First-principles data

formula	space group	method	unsigned quadrupole coupling constant (QCC) of Cu [MHz]	highest pure quadrupole resonance frequency of copper [MHz]	EFG V_zz (Se) [×10²¹ V/m²]	Se quadrupolar asymmetry parameter η_Q
NaCuSe2	Pnnm	r2SCAN	19.3	9.75	-31.0	0.35